single Cu adatom at a square-microfacet (A-type) step on the Hf(0001) surface by PBEsol -> dNN(Hf) at the step foot 2.62 Å, magnitude of the Hirshfeld spin moment at the step's foot 0.00 μ_B